First-principles data

[optB88-vdW] Ti3Hf (P6_3/mmc, hexagonal): DOS within ~0.4 eV of EF = 1.290 states/eV per atom
[DFT-HSE06] MnCo2Ni2 (C2/m, monoclinic): DOS within ~0.4 eV of EF = 0.284 states/eV per atom, spin polarisation in the vicinity of the Fermi level = -23.70 %, largest local spin magnetic moment μ_spin = 4.062 μ_B
[mBEEF] Y4AsSb3 (Cmmm, orthorhombic): DOS within ~0.4 eV of EF = 0.121 states/eV per atom
[rSCAN] HfTa5C6 (P-3m1, trigonal): DOS within ~0.4 eV of EF = 0.281 states/eV per atom
[DFT-r2SCAN] Zr5TaPd2Zn4 (I4/mmm, tetragonal): DOS within ~0.4 eV of EF = 0.739 states/eV per atom, highest phonon frequency at q = 0 for the cell used in the calculation = 221.8 cm-1
[DFT-r2SCAN] Si4As7N (R3, rhombohedral): DOS within ~0.4 eV of EF = 0.163 states/eV per atom, ΔH_mix relative to SiN2 (Pa-3) and SiAs2 (Pa-3) = 186.1 meV/atom
[r2SCAN+SOC] MgGe2 (R-3m, rhombohedral): DOS within ~0.4 eV of EF = 0.229 states/eV per atom
[DFT-HSE06] fluorite-type CuAl2 (Fm-3m): DOS within ~0.4 eV of EF = 0.250 states/eV per atom, highest phonon frequency at q = 0 for the cell used in the calculation = 318.6 cm-1
[DFT-HSE06] Au2SbSe (Cm): DOS within ~0.4 eV of EF = 0.323 states/eV per atom
[HSE12s] La2Rh3Ni (R-3m, rhombohedral): DOS within ~0.4 eV of EF = 0.472 states/eV per atom
[DFT-HSE06] Ba2La2AsP (Imma, orthorhombic): DOS within ~0.4 eV of EF = 0.645 states/eV per atom
[DFT-PBEsol] Ta2Nb4Mo5W (I4/mmm, tetragonal): DOS within ~0.4 eV of EF = 0.710 states/eV per atom, G_Hill = 88.03 GPa, polycrystalline Young's modulus (Hill) = 235.4 GPa, highest phonon frequency at q = 0 for the cell used in the calculation = 255.0 cm-1, ΔH_mix relative to TaNb2Mo3 (P4/mmm) and TaNb2W3 (P4/mmm) = -1.242 meV/atom, Poisson's ratio (Hill) = 0.337
[DFT-PBEsol] Y6Mg2AlIn3 (I4mm, tetragonal): DOS within ~0.4 eV of EF = 0.691 states/eV per atom, G_Hill = 31.13 GPa, polycrystalline Young's modulus (Hill) = 79.23 GPa, elastic stiffness c11 = 118.5 GPa, elastic stiffness c12 = 5.14 GPa, elastic stiffness c13 = 49.79 GPa
[HSE12s] V3Cr2W7 (Immm, orthorhombic): DOS within ~0.4 eV of EF = 0.424 states/eV per atom
[PBEsol+SOC] FeCoNi2 (P4/mmm, tetragonal): DOS within ~0.4 eV of EF = 0.854 states/eV per atom, largest local spin magnetic moment μ_spin = 2.693 μ_B, largest single-atom μ_orb (magnitude) = 0.073 μ_B
[LDA+SOC] Pd3Al (I4/mcm, tetragonal): DOS within ~0.4 eV of EF = 0.565 states/eV per atom
[AM05] WS3 (Pmma, orthorhombic) (remark: doubtful): DOS within ~0.4 eV of EF = 0.276 states/eV per atom
[optB86b-vdW] AlB2 (P6/mmm, hexagonal): DOS within ~0.4 eV of EF = 0.127 states/eV per atom
[DFT-PBEsol] Ba2Sr2Mg4Si3Ge (I4mm, tetragonal): DOS within ~0.4 eV of EF = 0.160 states/eV per atom
[DFT-r2SCAN] AgSnSb (Ima2, orthorhombic) (remark: doubtful: the k-mesh, or the interpolation on it, may be too coarse): DOS within ~0.4 eV of EF = 0.431 states/eV per atom, highest phonon frequency at q = 0 for the cell used in the calculation = 141.9 cm-1
[MS2] PdAl2 (Fm-3m, cubic): DOS within ~0.4 eV of EF = 0.403 states/eV per atom
[rVV10+SOC] WAuSe4 (P2/m, monoclinic): DOS within ~0.4 eV of EF = 0.452 states/eV per atom
[DFT-PBEsol] Hf2TiRu3Fe3Sn3 (Imm2, orthorhombic), constrained to the Hf2TiRu3Fe3Ge3 lattice: DOS within ~0.4 eV of EF = 0.275 states/eV per atom
[DFT-r2SCAN] CuAl (Pmma, orthorhombic), constrained to the AgAl lattice: DOS within ~0.4 eV of EF = 0.260 states/eV per atom, highest phonon frequency at q = 0 for the cell used in the calculation = 181.2 cm-1